First-principles data

formula & symmetry & system & theory & result \\
\hline
CdZn3Au2Ga2S8 & P1 & - & DFT-r2SCAN & energy of formation -0.69 eV/atom \\
HfIrCu & Cmcm, No. 63 & - & DFT-r2SCAN & net moment 0.00 μB/atom \\
double perovskite barium magnesium tungstate & - & - & r²SCAN+rVV10 & density 7.28 g/cm³; energy above competing phases -63 meV/atom; cohesive energy 6.26 eV/atom \\
Cu5Ag(103) & P4/mmm, No. 123 & - & DFT-r2SCAN & work function 4.72 eV \\
CuHgMn2O6 & P1, No. 1 & - & r²SCAN+U & theoretical band gap 1.35 eV \\
Cr2UO6 & P-31m, No. 162 & - & DFT-r2SCAN & energy of formation -2.81 eV/atom \\
Ca3ZnO4 & R-3c, No. 167 & - & DFT-r2SCAN & net moment 0.00 μB/atom \\
Ca2Ga2SeS4 & P-3m1, No. 164 & - & r²SCAN+rVV10 & lattice thermal conductivity along a at 300 K by the Boltzmann equation in r2SCAN 10.64 W/(m K); lattice thermal conductivity along b at 300 K by the Boltzmann equation in r2SCAN 10.64 W/(m K); lattice thermal conductivity along c at 300 K by the Boltzmann equation in r2SCAN 1.65 W/(m K); free path beyond which half of the heat is carried at 300 K by the Boltzmann equation in r2SCAN 42.5 nm; mean lattice thermal conductivity with one isotope of each element at 300 K by the Boltzmann equation in r2SCAN 7.78 W/(m K); share of the heat-carrying phonons' scattering that is by four-phonon collisions at 300 K by the Boltzmann equation in r2SCAN 6.8 % \\
Zr3In & P63/mmc, No. 194 & - & DFT-r2SCAN & shear modulus 45 GPa; Young's modulus 119 GPa \\
ZnHfN2 & P3m1 & temperature: 300, grain: 2 & DFT-HSE06 & lattice thermal conductivity in its best direction at 300 K by the Boltzmann equation in HSE06 10.59 W/(m K); mean lattice thermal conductivity with one isotope of each element at 300 K by the Boltzmann equation in HSE06 10.24 W/(m K); share of the heat-carrying phonons' scattering that is by four-phonon collisions at 300 K by the Boltzmann equation in HSE06 8.2 %; free path beyond which half of the heat is carried at 300 K by the Boltzmann equation in HSE06 40.4 nm; lattice thermal conductivity along a at 300 K by the Boltzmann equation in HSE06 10.59 W/(m K); lattice thermal conductivity along b at 300 K by the Boltzmann equation in HSE06 10.59 W/(m K) \\
Sr3CdO4 & Pm-3m, No. 221 & - & r²SCAN+rVV10 & bulk modulus 105 GPa \\
HfSe2S & P-1, No. 2 & - & r²SCAN+rVV10 & volume 22.3 Å³/atom \\